Calculated properties

crystal & symmetry & case & experiment & theory & remark & surface energy [J m⁻²] \\
\hline
tetragonal Ag1 Zr2 & I4/mmm & (001) facet, film thickness 12.1 Å & - & PET-MAD-S 1.6 (machine-learned potential) & - & 2.5 \\
orthorhombic Mo2 W5 & Fmmm & (100) facet, film thickness 6.4 Å & - & DFT (PBE) & - & 3.7 \\
L10 CoNi & P4/mmm & (110) facet, film thickness 5.1 Å & - & SevenNet-0 (machine-learned potential) & - & 2.1 \\
CoNi2 & P-3m1 & (0001) surface, 12.0 Å film & - & DFT-LDA & doubtful: it includes the strain energy of another functional's geometry & 2.4 \\
rock salt lanthanum antimonide & Fm-3m & (001) facet, film thickness 16.4 Å & - & MACE-MPA-0 (machine-learned potential) & - & 0.5 \\
trigonal potassium hexafluoroplatinate(IV) & P-3m1 & (10-10) facet, film thickness 5.1 Å & - & PET-MAD-S 1.6 (machine-learned potential) & - & 0.3 \\
hexagonal barium disilicide & P6/mmm & (11-20) facet, film thickness 8.2 Å & - & r²SCAN+SOC & doubtful: it includes the strain energy of another functional's geometry & 0.4 \\
orthorhombic Hf1 Pt1 S2 Se2 & Imm2 & (110) facet, film thickness 15.8 Å & - & r2SCAN meta-GGA & doubtful: it includes the strain energy of another functional's geometry & 0.5 \\
tetragonal Ni1 Pt1 Si2 & P4mm & (110) facet, film thickness 4.6 Å & - & DFT (PBE) & doubtful: it includes the strain energy of another functional's geometry & 0.7 \\
orthorhombic K1 Na1 Te1 & Pnma & (001) facet, film thickness 4.7 Å & - & DFT (PBE) & - & 0.2 \\
cubic boron phosphide & - & (110) facet, film thickness 7.9 Å & - & DFT (PBE) & - & 2.0 \\
monoclinic zirconia & - & (001) facet, film thickness 5.2 Å & ZrO2 (monoclinic, P21/c): mean surface energy = 3.4 J/m² (surface enthalpy, anhydrous surface, averaged over facets, calorimetry on nanoparticles) & MACE-MPA-0 (machine-learned potential) & - & 0.9 \\